Simulation summary

gaseous AlH2(EtCp), 10 Pa in 100 Pa of N2
functional: unimolecular rate theory on PBE0-D3(BJ)
remark: the same calculation in ωB97M-V missed its lab check on main-group rates
log10(k_max / s⁻¹) for total one-step unimolecular decomposition at 100 °C, with k_max an upper bound: -13.9
log10(k_max / s⁻¹) for total one-step unimolecular decomposition at 200 °C, with k_max an upper bound: -8.2
log10(k_max / s⁻¹) for total one-step unimolecular decomposition at 300 °C, with k_max an upper bound: -4.4
log10(k_max / s⁻¹) for total one-step unimolecular decomposition at 400 °C, with k_max an upper bound: -1.8
temperature for an upper-limit total one-step unimolecular decomposition rate of 0.01 s⁻¹: 390 °C

gaseous PtF4, 10 Pa in 100 Pa of N2
functional: unimolecular rate theory on ωB97M-V//PBE0-D3(BJ)
remark: this method missed its lab check on main-group rates; spin-orbit coupling is treated only roughly
log10(k_max / s⁻¹) for total one-step unimolecular decomposition at 100 °C, with k_max an upper bound: -21.7
log10(k_max / s⁻¹) for total one-step unimolecular decomposition at 200 °C, with k_max an upper bound: -14.2
log10(k_max / s⁻¹) for total one-step unimolecular decomposition at 300 °C, with k_max an upper bound: -9.5
log10(k_max / s⁻¹) for total one-step unimolecular decomposition at 400 °C, with k_max an upper bound: -6.2
temperature for an upper-limit total one-step unimolecular decomposition rate of 0.01 s⁻¹: 610 °C

gaseous MoOI2, 10 Pa in 100 Pa of N2
functional: unimolecular rate theory on ωB97M-V//PBE0-D3(BJ)
remark: this method missed its lab check on main-group rates
log10(k_max / s⁻¹) for total one-step unimolecular decomposition at 100 °C, with k_max an upper bound: -26.9
log10(k_max / s⁻¹) for total one-step unimolecular decomposition at 200 °C, with k_max an upper bound: -18.7
log10(k_max / s⁻¹) for total one-step unimolecular decomposition at 300 °C, with k_max an upper bound: -13.4
log10(k_max / s⁻¹) for total one-step unimolecular decomposition at 400 °C, with k_max an upper bound: -9.8

gaseous WI3, 10 Pa in 100 Pa of N2
functional: unimolecular rate theory on CCSD(T)//PBE0-D3(BJ)
remark: the same calculation in ωB97M-V missed its lab check on main-group rates
log10(k_max / s⁻¹) for total one-step unimolecular decomposition at 100 °C, with k_max an upper bound: -26.8
log10(k_max / s⁻¹) for total one-step unimolecular decomposition at 200 °C, with k_max an upper bound: -18.6
log10(k_max / s⁻¹) for total one-step unimolecular decomposition at 300 °C, with k_max an upper bound: -13.3
log10(k_max / s⁻¹) for total one-step unimolecular decomposition at 400 °C, with k_max an upper bound: -9.7

gaseous Ir(acac)(CO)2, 10 Pa in 100 Pa of N2, acac: acetylacetonate
functional: unimolecular rate theory on ωB97M-V//PBE0-D3(BJ)
remark: this method missed its lab check on main-group rates
log10(k_max / s⁻¹) for total one-step unimolecular decomposition at 100 °C, with k_max an upper bound: -19.8
log10(k_max / s⁻¹) for total one-step unimolecular decomposition at 200 °C, with k_max an upper bound: -11.7
log10(k_max / s⁻¹) for total one-step unimolecular decomposition at 300 °C, with k_max an upper bound: -6.4
log10(k_max / s⁻¹) for total one-step unimolecular decomposition at 400 °C, with k_max an upper bound: -2.7
temperature for an upper-limit total one-step unimolecular decomposition rate of 0.01 s⁻¹: 425 °C

gaseous MoOF, 10 Pa in 100 Pa of N2
functional: unimolecular rate theory on PBE0-D3(BJ)
remark: the same calculation in ωB97M-V missed its lab check on main-group rates
log10(k_max / s⁻¹) for total one-step unimolecular decomposition at 100 °C, with k_max an upper bound: -69.5
log10(k_max / s⁻¹) for total one-step unimolecular decomposition at 200 °C, with k_max an upper bound: -52.8
log10(k_max / s⁻¹) for total one-step unimolecular decomposition at 300 °C, with k_max an upper bound: -41.9
log10(k_max / s⁻¹) for total one-step unimolecular decomposition at 400 °C, with k_max an upper bound: -34.3

gaseous W((CH3)3CN)2(N(CH3)2)2, 10 Pa in 100 Pa of N2
functional: unimolecular rate theory on ωB97M-V//PBE0-D3(BJ)
remark: this method missed its lab check on main-group rates
log10(k_max / s⁻¹) for total one-step unimolecular decomposition at 100 °C, with k_max an upper bound: -17.2
log10(k_max / s⁻¹) for total one-step unimolecular decomposition at 200 °C, with k_max an upper bound: -10.3
log10(k_max / s⁻¹) for total one-step unimolecular decomposition at 300 °C, with k_max an upper bound: -5.3
log10(k_max / s⁻¹) for total one-step unimolecular decomposition at 400 °C, with k_max an upper bound: -1.9
temperature for an upper-limit total one-step unimolecular decomposition rate of 0.01 s⁻¹: 395 °C

gaseous cyclo[C(CH2CH3)CH2CH2CH2CH2CH], 10 Pa in 100 Pa of N2
functional: unimolecular rate theory on r²SCAN-D4//PBE0-D3(BJ)
remark: the same calculation in ωB97M-V missed its lab check on main-group rates; faster routes may be missing
log10(k_max / s⁻¹) for total one-step unimolecular decomposition at 100 °C, with k_max an upper bound: -19.4
log10(k_max / s⁻¹) for total one-step unimolecular decomposition at 200 °C, with k_max an upper bound: -11.4
log10(k_max / s⁻¹) for total one-step unimolecular decomposition at 300 °C, with k_max an upper bound: -6.0
log10(k_max / s⁻¹) for total one-step unimolecular decomposition at 400 °C, with k_max an upper bound: -2.3
temperature for an upper-limit total one-step unimolecular decomposition rate of 0.01 s⁻¹: 410 °C

gaseous Ru(MeCp)2, 10 Pa in 100 Pa of N2
functional: unimolecular rate theory on r²SCAN-D4//PBE0-D3(BJ)
remark: the same calculation in ωB97M-V missed its lab check on main-group rates
log10(k_max / s⁻¹) for total one-step unimolecular decomposition at 100 °C, with k_max an upper bound: -33.6
log10(k_max / s⁻¹) for total one-step unimolecular decomposition at 200 °C, with k_max an upper bound: -22.9
log10(k_max / s⁻¹) for total one-step unimolecular decomposition at 300 °C, with k_max an upper bound: -16.0
log10(k_max / s⁻¹) for total one-step unimolecular decomposition at 400 °C, with k_max an upper bound: -11.0
temperature for an upper-limit total one-step unimolecular decomposition rate of 0.01 s⁻¹: 715 °C

gaseous tmeda, 10 Pa in 100 Pa of N2, tmeda: tetramethylethylenediamine
functional: unimolecular rate theory on ωB97M-V//PBE0-D3(BJ)
remark: this method missed its lab check on main-group rates
log10(k_max / s⁻¹) for total one-step unimolecular decomposition at 100 °C, with k_max an upper bound: -20.4
log10(k_max / s⁻¹) for total one-step unimolecular decomposition at 200 °C, with k_max an upper bound: -11.6
log10(k_max / s⁻¹) for total one-step unimolecular decomposition at 300 °C, with k_max an upper bound: -5.9
log10(k_max / s⁻¹) for total one-step unimolecular decomposition at 400 °C, with k_max an upper bound: -1.8
temperature for an upper-limit total one-step unimolecular decomposition rate of 0.01 s⁻¹: 395 °C

gaseous CH3CHCHC(CH3)O, 10 Pa in 100 Pa of N2
functional: unimolecular rate theory on PBE0-D3(BJ)
remark: the same calculation in ωB97M-V missed its lab check on main-group rates; faster routes may be missing
log10(k_max / s⁻¹) for total one-step unimolecular decomposition at 100 °C, with k_max an upper bound: -28.2
log10(k_max / s⁻¹) for total one-step unimolecular decomposition at 200 °C, with k_max an upper bound: -18.2
log10(k_max / s⁻¹) for total one-step unimolecular decomposition at 300 °C, with k_max an upper bound: -11.6
log10(k_max / s⁻¹) for total one-step unimolecular decomposition at 400 °C, with k_max an upper bound: -7.0
temperature for an upper-limit total one-step unimolecular decomposition rate of 0.01 s⁻¹: 560 °C

gaseous Ru(CO)5, 10 Pa in 100 Pa of N2
functional: unimolecular rate theory on r²SCAN-D4//PBE0-D3(BJ)
remark: the same calculation in ωB97M-V missed its lab check on main-group rates
log10(k_max / s⁻¹) for total one-step unimolecular decomposition at 100 °C, with k_max an upper bound: -1.8
log10(k_max / s⁻¹) for total one-step unimolecular decomposition at 200 °C, with k_max an upper bound: 2.2
log10(k_max / s⁻¹) for total one-step unimolecular decomposition at 300 °C, with k_max an upper bound: 4.2
log10(k_max / s⁻¹) for total one-step unimolecular decomposition at 400 °C, with k_max an upper bound: 5.2
temperature for an upper-limit total one-step unimolecular decomposition rate of 0.01 s⁻¹: 95 °C

gaseous PtCl2, 10 Pa in 100 Pa of N2
functional: unimolecular rate theory on PBE0-D3(BJ)
remark: the same calculation in ωB97M-V missed its lab check on main-group rates; spin-orbit coupling is treated only roughly
log10(k_max / s⁻¹) for total one-step unimolecular decomposition at 100 °C, with k_max an upper bound: -37.3
log10(k_max / s⁻¹) for total one-step unimolecular decomposition at 200 °C, with k_max an upper bound: -27.2
log10(k_max / s⁻¹) for total one-step unimolecular decomposition at 300 °C, with k_max an upper bound: -20.7
log10(k_max / s⁻¹) for total one-step unimolecular decomposition at 400 °C, with k_max an upper bound: -16.1

gaseous Al(iPr-amd)Cl2, 10 Pa in 100 Pa of N2, iPr-amd: N,N'-diisopropylacetamidinate
functional: unimolecular rate theory on PBE0-D3(BJ)
remark: the same calculation in ωB97M-V missed its lab check on main-group rates
log10(k_max / s⁻¹) for total one-step unimolecular decomposition at 100 °C, with k_max an upper bound: -21.5
log10(k_max / s⁻¹) for total one-step unimolecular decomposition at 200 °C, with k_max an upper bound: -14.0
log10(k_max / s⁻¹) for total one-step unimolecular decomposition at 300 °C, with k_max an upper bound: -8.5
log10(k_max / s⁻¹) for total one-step unimolecular decomposition at 400 °C, with k_max an upper bound: -4.3
temperature for an upper-limit total one-step unimolecular decomposition rate of 0.01 s⁻¹: 470 °C

gaseous SiI2(CH3)2, 10 Pa in 100 Pa of N2
functional: unimolecular rate theory on CCSD(T)//PBE0-D3(BJ)
remark: the same calculation in ωB97M-V missed its lab check on main-group rates; faster routes may be missing
log10(k_max / s⁻¹) for total one-step unimolecular decomposition at 100 °C, with k_max an upper bound: -27.2
log10(k_max / s⁻¹) for total one-step unimolecular decomposition at 200 °C, with k_max an upper bound: -17.8
log10(k_max / s⁻¹) for total one-step unimolecular decomposition at 300 °C, with k_max an upper bound: -11.7
log10(k_max / s⁻¹) for total one-step unimolecular decomposition at 400 °C, with k_max an upper bound: -7.4
temperature for an upper-limit total one-step unimolecular decomposition rate of 0.01 s⁻¹: 590 °C

gaseous PF3, 10 Pa in 100 Pa of N2
functional: unimolecular rate theory on CCSD(T)//PBE0-D3(BJ)
remark: the same calculation in ωB97M-V missed its lab check on main-group rates
log10(k_max / s⁻¹) for total one-step unimolecular decomposition at 100 °C, with k_max an upper bound: -62.1
log10(k_max / s⁻¹) for total one-step unimolecular decomposition at 200 °C, with k_max an upper bound: -46.2
log10(k_max / s⁻¹) for total one-step unimolecular decomposition at 300 °C, with k_max an upper bound: -35.9
log10(k_max / s⁻¹) for total one-step unimolecular decomposition at 400 °C, with k_max an upper bound: -28.7

gaseous NbF4, 10 Pa in 100 Pa of N2
functional: unimolecular rate theory on r²SCAN-D4//PBE0-D3(BJ)
remark: the same calculation in ωB97M-V missed its lab check on main-group rates; a ground state's spin is unsure
log10(k_max / s⁻¹) for total one-step unimolecular decomposition at 100 °C, with k_max an upper bound: -61.7
log10(k_max / s⁻¹) for total one-step unimolecular decomposition at 200 °C, with k_max an upper bound: -45.1
log10(k_max / s⁻¹) for total one-step unimolecular decomposition at 300 °C, with k_max an upper bound: -34.4
log10(k_max / s⁻¹) for total one-step unimolecular decomposition at 400 °C, with k_max an upper bound: -26.9

gaseous Al(N(CH3)2)2(hfac), 10 Pa in 100 Pa of N2, hfac: hexafluoroacetylacetonate
functional: unimolecular rate theory on r²SCAN-D4//PBE0-D3(BJ)
remark: the same calculation in ωB97M-V missed its lab check on main-group rates
log10(k_max / s⁻¹) for total one-step unimolecular decomposition at 100 °C, with k_max an upper bound: -16.8
log10(k_max / s⁻¹) for total one-step unimolecular decomposition at 200 °C, with k_max an upper bound: -10.1
log10(k_max / s⁻¹) for total one-step unimolecular decomposition at 300 °C, with k_max an upper bound: -5.1
log10(k_max / s⁻¹) for total one-step unimolecular decomposition at 400 °C, with k_max an upper bound: -1.5
temperature for an upper-limit total one-step unimolecular decomposition rate of 0.01 s⁻¹: 385 °C

gaseous IrCp(CO)2, 10 Pa in 100 Pa of N2
functional: unimolecular rate theory on CCSD(T)//PBE0-D3(BJ)
remark: the same calculation in ωB97M-V missed its lab check on main-group rates; the fastest channel needs a change of spin, so may be far slower; a ground state's spin is unsure
log10(k_max / s⁻¹) for total one-step unimolecular decomposition at 100 °C, with k_max an upper bound: -21.0
log10(k_max / s⁻¹) for total one-step unimolecular decomposition at 200 °C, with k_max an upper bound: -12.7
log10(k_max / s⁻¹) for total one-step unimolecular decomposition at 300 °C, with k_max an upper bound: -7.2
log10(k_max / s⁻¹) for total one-step unimolecular decomposition at 400 °C, with k_max an upper bound: -3.4
temperature for an upper-limit total one-step unimolecular decomposition rate of 0.01 s⁻¹: 445 °C

gaseous Pt(CH2CHCH2)2, 10 Pa in 100 Pa of N2
functional: unimolecular rate theory on ωB97M-V//PBE0-D3(BJ)
remark: this method missed its lab check on main-group rates
log10(k_max / s⁻¹) for total one-step unimolecular decomposition at 100 °C, with k_max an upper bound: -17.4
log10(k_max / s⁻¹) for total one-step unimolecular decomposition at 200 °C, with k_max an upper bound: -9.5
log10(k_max / s⁻¹) for total one-step unimolecular decomposition at 300 °C, with k_max an upper bound: -4.4
log10(k_max / s⁻¹) for total one-step unimolecular decomposition at 400 °C, with k_max an upper bound: -0.8
temperature for an upper-limit total one-step unimolecular decomposition rate of 0.01 s⁻¹: 360 °C

gaseous WCl3, 10 Pa in 100 Pa of N2
functional: unimolecular rate theory on ωB97M-V//PBE0-D3(BJ)
remark: this method missed its lab check on main-group rates; a ground state's spin is unsure
log10(k_max / s⁻¹) for total one-step unimolecular decomposition at 100 °C, with k_max an upper bound: -45.4
log10(k_max / s⁻¹) for total one-step unimolecular decomposition at 200 °C, with k_max an upper bound: -33.1
log10(k_max / s⁻¹) for total one-step unimolecular decomposition at 300 °C, with k_max an upper bound: -25.2
log10(k_max / s⁻¹) for total one-step unimolecular decomposition at 400 °C, with k_max an upper bound: -19.7

gaseous CH2CHC(O)CHCHCCH, 10 Pa in 100 Pa of N2
functional: unimolecular rate theory on CCSD(T)//PBE0-D3(BJ)
remark: the same calculation in ωB97M-V missed its lab check on main-group rates; faster routes may be missing
log10(k_max / s⁻¹) for total one-step unimolecular decomposition at 100 °C, with k_max an upper bound: -32.0
log10(k_max / s⁻¹) for total one-step unimolecular decomposition at 200 °C, with k_max an upper bound: -21.0
log10(k_max / s⁻¹) for total one-step unimolecular decomposition at 300 °C, with k_max an upper bound: -13.8
log10(k_max / s⁻¹) for total one-step unimolecular decomposition at 400 °C, with k_max an upper bound: -8.7
temperature for an upper-limit total one-step unimolecular decomposition rate of 0.01 s⁻¹: 605 °C

gaseous CH2CHCHO, 10 Pa in 100 Pa of N2
functional: unimolecular rate theory on CCSD(T)//PBE0-D3(BJ)
remark: the same calculation in ωB97M-V missed its lab check on main-group rates; faster routes may be missing
log10(k_max / s⁻¹) for total one-step unimolecular decomposition at 100 °C, with k_max an upper bound: -36.2
log10(k_max / s⁻¹) for total one-step unimolecular decomposition at 200 °C, with k_max an upper bound: -24.9
log10(k_max / s⁻¹) for total one-step unimolecular decomposition at 300 °C, with k_max an upper bound: -17.5
log10(k_max / s⁻¹) for total one-step unimolecular decomposition at 400 °C, with k_max an upper bound: -12.3
temperature for an upper-limit total one-step unimolecular decomposition rate of 0.01 s⁻¹: 795 °C

gaseous cyclo[CH2CHCHCH2CHCHCHCH], 10 Pa in 100 Pa of N2
functional: unimolecular rate theory on PBE0-D3(BJ)
remark: the same calculation in ωB97M-V missed its lab check on main-group rates; faster routes may be missing
log10(k_max / s⁻¹) for total one-step unimolecular decomposition at 100 °C, with k_max an upper bound: -23.4
log10(k_max / s⁻¹) for total one-step unimolecular decomposition at 200 °C, with k_max an upper bound: -14.9
log10(k_max / s⁻¹) for total one-step unimolecular decomposition at 300 °C, with k_max an upper bound: -9.3
log10(k_max / s⁻¹) for total one-step unimolecular decomposition at 400 °C, with k_max an upper bound: -5.4
temperature for an upper-limit total one-step unimolecular decomposition rate of 0.01 s⁻¹: 520 °C

gaseous Mo(CO)6, 10 Pa in 100 Pa of N2
functional: unimolecular rate theory on ωB97M-V//PBE0-D3(BJ)
remark: this method missed its lab check on main-group rates
log10(k_max / s⁻¹) for total one-step unimolecular decomposition at 100 °C, with k_max an upper bound: -2.9
log10(k_max / s⁻¹) for total one-step unimolecular decomposition at 200 °C, with k_max an upper bound: 1.6
log10(k_max / s⁻¹) for total one-step unimolecular decomposition at 300 °C, with k_max an upper bound: 4.4
log10(k_max / s⁻¹) for total one-step unimolecular decomposition at 400 °C, with k_max an upper bound: 5.6
temperature for an upper-limit total one-step unimolecular decomposition rate of 0.01 s⁻¹: 115 °C

gaseous MoOF3, 10 Pa in 100 Pa of N2
functional: unimolecular rate theory on CCSD(T)//PBE0-D3(BJ)
remark: the same calculation in ωB97M-V missed its lab check on main-group rates
log10(k_max / s⁻¹) for total one-step unimolecular decomposition at 100 °C, with k_max an upper bound: -45.1
log10(k_max / s⁻¹) for total one-step unimolecular decomposition at 200 °C, with k_max an upper bound: -32.2
log10(k_max / s⁻¹) for total one-step unimolecular decomposition at 300 °C, with k_max an upper bound: -23.9
log10(k_max / s⁻¹) for total one-step unimolecular decomposition at 400 °C, with k_max an upper bound: -18.1

gaseous cyclo[CH(SiH3)CHCHCHCH], 10 Pa in 100 Pa of N2
functional: unimolecular rate theory on ωB97M-V//PBE0-D3(BJ)
remark: this method missed its lab check on main-group rates; faster routes may be missing
log10(k_max / s⁻¹) for total one-step unimolecular decomposition at 100 °C, with k_max an upper bound: -23.0
log10(k_max / s⁻¹) for total one-step unimolecular decomposition at 200 °C, with k_max an upper bound: -14.2
log10(k_max / s⁻¹) for total one-step unimolecular decomposition at 300 °C, with k_max an upper bound: -8.4
log10(k_max / s⁻¹) for total one-step unimolecular decomposition at 400 °C, with k_max an upper bound: -4.4
temperature for an upper-limit total one-step unimolecular decomposition rate of 0.01 s⁻¹: 480 °C

gaseous AlI, 10 Pa in 100 Pa of N2
functional: unimolecular rate theory on ωB97M-V//PBE0-D3(BJ)
remark: this method missed its lab check on main-group rates
log10(k_max / s⁻¹) for total one-step unimolecular decomposition at 100 °C, with k_max an upper bound: -42.3
log10(k_max / s⁻¹) for total one-step unimolecular decomposition at 200 °C, with k_max an upper bound: -32.0
log10(k_max / s⁻¹) for total one-step unimolecular decomposition at 300 °C, with k_max an upper bound: -25.2
log10(k_max / s⁻¹) for total one-step unimolecular decomposition at 400 °C, with k_max an upper bound: -20.5

gaseous MoOCl, 10 Pa in 100 Pa of N2
functional: unimolecular rate theory on PBE0-D3(BJ)
remark: the same calculation in ωB97M-V missed its lab check on main-group rates
log10(k_max / s⁻¹) for total one-step unimolecular decomposition at 100 °C, with k_max an upper bound: -53.8
log10(k_max / s⁻¹) for total one-step unimolecular decomposition at 200 °C, with k_max an upper bound: -40.4
log10(k_max / s⁻¹) for total one-step unimolecular decomposition at 300 °C, with k_max an upper bound: -31.7
log10(k_max / s⁻¹) for total one-step unimolecular decomposition at 400 °C, with k_max an upper bound: -25.6

gaseous AlF3, 10 Pa in 100 Pa of N2
functional: unimolecular rate theory on ωB97M(2)//PBE0-D3(BJ)
remark: the same calculation in ωB97M-V missed its lab check on main-group rates
log10(k_max / s⁻¹) for total one-step unimolecular decomposition at 100 °C, with k_max an upper bound: -73.7
log10(k_max / s⁻¹) for total one-step unimolecular decomposition at 200 °C, with k_max an upper bound: -55.3
log10(k_max / s⁻¹) for total one-step unimolecular decomposition at 300 °C, with k_max an upper bound: -43.4
log10(k_max / s⁻¹) for total one-step unimolecular decomposition at 400 °C, with k_max an upper bound: -35.0

gaseous CH3C(CH2)NC(CH3)NC(CH3)CH3, 10 Pa in 100 Pa of N2
functional: unimolecular rate theory on ωB97M(2)//PBE0-D3(BJ)
remark: the same calculation in ωB97M-V missed its lab check on main-group rates; faster routes may be missing
log10(k_max / s⁻¹) for total one-step unimolecular decomposition at 100 °C, with k_max an upper bound: -27.0
log10(k_max / s⁻¹) for total one-step unimolecular decomposition at 200 °C, with k_max an upper bound: -17.0
log10(k_max / s⁻¹) for total one-step unimolecular decomposition at 300 °C, with k_max an upper bound: -10.5
log10(k_max / s⁻¹) for total one-step unimolecular decomposition at 400 °C, with k_max an upper bound: -5.9
temperature for an upper-limit total one-step unimolecular decomposition rate of 0.01 s⁻¹: 520 °C

gaseous Al(Me-amd)I2, 10 Pa in 100 Pa of N2, Me-amd: N,N'-dimethylacetamidinate
functional: unimolecular rate theory on ωB97M(2)//PBE0-D3(BJ)
remark: the same calculation in ωB97M-V missed its lab check on main-group rates
log10(k_max / s⁻¹) for total one-step unimolecular decomposition at 100 °C, with k_max an upper bound: -23.2
log10(k_max / s⁻¹) for total one-step unimolecular decomposition at 200 °C, with k_max an upper bound: -15.4
log10(k_max / s⁻¹) for total one-step unimolecular decomposition at 300 °C, with k_max an upper bound: -10.3
log10(k_max / s⁻¹) for total one-step unimolecular decomposition at 400 °C, with k_max an upper bound: -6.7
temperature for an upper-limit total one-step unimolecular decomposition rate of 0.01 s⁻¹: 600 °C